Computed values

[r2SCAN ΔSCF] low-density a-InGaZnO₄ (ρ = 5.53 g/cm³), O atom (of a hydroxyl; neighbours Zn at 2.05 Å (which has 4 O), In at 2.16 Å (6 O), In at 2.57 Å (6 O); H at 0.968 Å; 0.97 Å from the defect) at interstitial H (charge +1; as a hydroxyl; nearest metals Zn at 2.4 Å, In at 2.6 Å, In at 2.7 Å, Ga at 2.9 Å and In at 3.4 Å) (remark: a learned potential made the glass; includes a lasting rearrangement of the glass; without the cell's charged background, about 0.2 eV higher per unit of positive charge): core-electron binding energy shift ΔCEBE of O 1s from the O mean in the defect-free film = 1.05 eV